DFT results

Within r2SCAN, Cu substitution for Ta at the (10-12) TB in WC-type TaN (one solute atom per 0.69 nm²) (remark: not checked against measurements) is found to have a solute segregation energy to the energetically preferred site from a substitutional site in bulk TaN (negative if bound) of -1.90 eV.